Computed values

At the HISS level, Ca substituting for Ba in Ba4O3 (space group P-43m) (1 in 16) shows a calculated largest spacing between adjacent energy levels near the Fermi level of 2.273 eV and a calculated energy separation between the highest filled and lowest empty states of 0.437 eV.
According to PET-OMAD-S (machine-learned potential), Al₄NAsBiSb (space group Pm) has a G_VRH of 24.70 GPa, a Young's modulus (Voigt–Reuss–Hill average) of 64.44 GPa, a highest Γ-point phonon frequency of the simulation cell of 725.4 cm⁻¹, a Hill-averaged Poisson ratio of 0.304, a speed of sound (longitudinal, polycrystalline) of 4.362 km/s and an aggregate shear-wave velocity V_S of 2.313 km/s.